| Compound | System | Theory | Remark | Result |
|---|---|---|---|---|
| w-AlN:Y with Y at 41.7% of cation sites | unstressed single-domain crystal, disorder represented by a single Al28Y20N48 quasirandom cell | r2SCAN meta-GGA | not checked against measurements | elastic constant C11 226 GPa; elastic constant C12 119 GPa; elastic constant C13 119 GPa; elastic constant C33 195 GPa; elastic constant C44 70 GPa |
| polar orthorhombic (Pca21) Hf0.5Zr0.5O2 with Mg on 9.38% of the cation sites and compensating vacancies on 4.69% of the O sites | cell and ions relaxed to zero stress, single Zr15Hf14Mg3O61 SQS cell, single-domain state, 1 along the long axis, 3 along P measured from the fluorite phase | DFT (PBEsol) | not checked against measurements | elastic constant C11 307 GPa; elastic constant C22 355 GPa; elastic constant C33 353 GPa; elastic constant C23 119 GPa; elastic constant C13 101 GPa; elastic constant C12 128 GPa |
| wurtzite Al0.75Sc0.25N with C on 4.17% of the anion sites and O on 4.17% of the anion sites | stress-free, one quasi-random Al36Sc12C2N44O2 cell, single domain | r²SCAN+rVV10 | not checked against measurements | elastic constant C11 331 GPa; elastic constant C12 156 GPa; elastic constant C13 126 GPa; elastic constant C33 236 GPa; elastic constant C44 110 GPa |
| w-ZnO:Mg with Mg at 66.7% of cation sites | (0001) film, +1% epitaxial strain, one Mg32Zn16O48 SQS supercell, single-domain state | r²SCAN+rVV10 | not checked against measurements | elastic constant C11 202 GPa; elastic constant C12 112 GPa; elastic constant C13 105 GPa; elastic constant C33 134 GPa; elastic constant C44 56 GPa |
| Hf-substituted wurtzite Zn0.67Mg0.33O (cation-site fraction 4.17%) with compensating cation vacancies (cation-site fraction 4.17%) | unstressed single-domain crystal, disorder represented by a single Zn28Mg16Hf2O48 quasirandom cell | DFT (PBEsol) | not checked against measurements | elastic constant C11 175 GPa; elastic constant C12 106 GPa; elastic constant C13 91 GPa; elastic constant C33 122 GPa; elastic constant C44 42 GPa |
| w-GaN:Y with Y at 25% of cation sites | unstressed single-domain crystal, disorder represented by a single Ga36Y12N48 quasirandom cell | DFT (PBEsol) | not checked against measurements | elastic constant C11 248 GPa; elastic constant C12 125 GPa; elastic constant C13 111 GPa; elastic constant C33 233 GPa; elastic constant C44 66 GPa |
| Si-substituted wurtzite AlN (cation-site fraction 6.25%) with compensating cation vacancies (cation-site fraction 2.08%) | (0001) film, +1% epitaxial strain, one Al44Si3N48 SQS supercell, single-domain state | r2SCAN meta-GGA | not checked against measurements | elastic constant C11 377 GPa; elastic constant C12 118 GPa; elastic constant C13 100 GPa; elastic constant C33 346 GPa; elastic constant C44 123 GPa |
| w-AlN:Sc with Sc at 8.33% of cation sites | (0001) film, +2% epitaxial strain, one Al44Sc4N48 SQS supercell, single-domain state | DFT-LDA | not checked against measurements | elastic constant C11 339 GPa; elastic constant C12 125 GPa; elastic constant C13 120 GPa; elastic constant C33 255 GPa; elastic constant C44 120 GPa |
| polar orthorhombic (Pca21) HfO2 with Y on 6.25% of the cation sites and Ta on 6.25% of the cation sites | stress-free, one quasi-random Hf28Y2Ta2O64 cell, single domain, axis 1 the long one and 3 along the polarization as counted from fluorite | r²SCAN+rVV10 | not checked against measurements | elastic constant C11 397 GPa; elastic constant C22 410 GPa; elastic constant C33 396 GPa; elastic constant C23 133 GPa; elastic constant C13 117 GPa; elastic constant C12 154 GPa |
| polar orthorhombic (Pca21) HfO2 with Ca on 3.12% of the cation sites and compensating vacancies on 1.56% of the O sites | (111) film at +2% biaxial strain, one quasi-random Hf31CaO63 cell, single domain, axis 1 the long one and 3 along the polarization as counted from fluorite | r²SCAN+rVV10 | not checked against measurements | elastic constant C11 312 GPa; elastic constant C22 383 GPa; elastic constant C33 385 GPa; elastic constant C23 118 GPa; elastic constant C13 87 GPa; elastic constant C12 116 GPa |
| polar orthorhombic (Pca21) HfO2 with Al on 12.5% of the cation sites, Si on 6.25% of the cation sites and compensating vacancies on 3.12% of the O sites | stress-free, one quasi-random Hf26Al4Si2O62 cell, single domain, axis 1 the long one and 3 along the polarization as counted from fluorite | r2SCAN meta-GGA | not checked against measurements | elastic constant C11 275 GPa; elastic constant C22 349 GPa; elastic constant C33 338 GPa; elastic constant C23 114 GPa; elastic constant C13 89 GPa; elastic constant C12 123 GPa |
| polar orthorhombic (Pca21) ZrO2 with La on 6.25% of the cation sites, Ce on 3.12% of the cation sites and compensating vacancies on 1.56% of the O sites | stress-free, one quasi-random Zr29La2CeO63 cell, single domain, axis 1 the long one and 3 along the polarization as counted from fluorite | r²SCAN+rVV10 | not checked against measurements | elastic constant C11 336 GPa; elastic constant C22 353 GPa; elastic constant C33 356 GPa; elastic constant C23 124 GPa; elastic constant C13 111 GPa; elastic constant C12 134 GPa |
| layer-ordered wurtzite ZnO with Mg on 50% of cation sites, filling one basal plane after the next adjacent one | monodomain state, Zn24Mg24O48 cell at its equilibrium lattice parameters | DFT (PBEsol) | not checked against measurements | elastic constant C11 198 GPa; elastic constant C12 112 GPa; elastic constant C13 98 GPa; elastic constant C33 173 GPa; elastic constant C44 43 GPa |
| Al–Ge co-doped polar o-phase Hf0.5Zr0.5O2 (Pca2_1) with Al on 6.25% and Ge on 3.12% of cation sites, compensated by vacancies on 1.56% of O sites | cell and ions relaxed to zero stress, single Zr15Hf14Al2GeO63 SQS cell, single-domain state, 1 along the long axis, 3 along P measured from the fluorite phase | r2SCAN meta-GGA | not checked against measurements | elastic constant C11 278 GPa; elastic constant C22 387 GPa; elastic constant C33 393 GPa; elastic constant C23 134 GPa; elastic constant C13 82 GPa; elastic constant C12 115 GPa |
| wurtzite Al0.67Sc0.33N:Mg (6.25% of cation sites) with compensating N vacancies (2.08% of N sites) | unstressed single-domain crystal, disorder represented by a single Al29Sc16Mg3N47 quasirandom cell | r2SCAN meta-GGA | not checked against measurements | elastic constant C11 284 GPa; elastic constant C12 138 GPa; elastic constant C13 122 GPa; elastic constant C33 185 GPa; elastic constant C44 94 GPa |
| polar orthorhombic (Pca21) Hf0.5Zr0.5O2 with Sc on 12.5% of the cation sites and compensating vacancies on 3.12% of the O sites | (001) thin film under 0% epitaxial strain, equal biaxial, one Hf14Zr14Sc4O62 SQS supercell, single-domain, Cartesian 1 along the longest lattice vector of the polar cell, 3 along +P with fluorite as the zero of polarization | r²SCAN+rVV10 | not checked against measurements | elastic constant C11 332 GPa; elastic constant C22 397 GPa; elastic constant C33 408 GPa; elastic constant C23 135 GPa; elastic constant C13 109 GPa; elastic constant C12 145 GPa |